First-principles data

bare surface of noncrystalline Al2O3, etch step *Al + *OH + HBr(g) → *Al-Br + H2O(g) (HBr turning OH into H2O; once the site has reacted with 1 HBr), at a site with one Al that starts bonded to O at 1.78, O at 1.78, O at 1.86, O at 1.89 and O at 1.90 Å, 1.11 nm² cell by r2SCAN+rVV10 (remark: one patch of a glass that a learned potential made; charges from the smooth valence density) -> Bader charge of the reacting O atom at the transition state -1.42 e, Bader charge of the reacting Br atom at the transition state -0.56 e, Bader charge of the reacting H atom at the transition state 0.47 e